Q: What does SG4 give for a neutral ruthenium vacancy (V_Ru) in yttrium ruthenium iridium silicide (YRuIrSi2) in I-4m2 (cell size N_atoms = 25)?
A: The density of states within about 0.4 eV of the Fermi level is 0.410 states/eV per atom.

Q: What does PET-OMat-S (machine-learned potential) give for the Cs-Rb-Au-Bi compound Cs3Rb2AuBi2 in R-3m?
A: The elastic constant C44 is 1.42 GPa, the Poisson's ratio (Hill average) is 0.351, the longitudinal speed of sound in a polycrystal is 1.768 km/s, the transverse speed of sound in a polycrystal is 0.847 km/s and the elastic Debye temperature is 78.33 K.

Measurements on AgCl (Fm-3m) find an electron affinity of 3 eV.
Q: What does rev-vdW-DF2 give for the (11-20) facet of silver(I) chloride in R3m (6.3 Å thick film)?
A: The electron affinity is 4.7 eV.

Q: What does r²SCAN+D3(BJ) give for a 2D form of ordered Sb2SSe0.5Te1.5 in Cm (2L)?
A: The cleavage energy is 0.4 J/m².

Task: estimate the rVV10 result for a 2D form of ordered VSnS2.5Se1.5 in Cm (2L).
Answer: calculated band gap 0.0 eV

Q: What does LDA give for the (10-10) facet of titanium copper telluride (Ti6CuTe2) in P-62m (12.2 Å thick film) (remark: doubtful: it includes the strain energy of another functional's geometry)?
A: The surface energy is 1.5 J/m².

Task: estimate the PET-OMat-S (machine-learned potential) result for titanium vanadium silicide (Ti2V3Si4) in P2_1/c.
Answer: volume 14 Å³ per atom

Task: estimate the HSE06+D3(BJ) result for silicon substituting for gallium (Si_Ga) (site 2 of 4) in δ-gallium(II) selenide (1 out of 24).
Answer: calculated gap between filled and empty levels 0.000 eV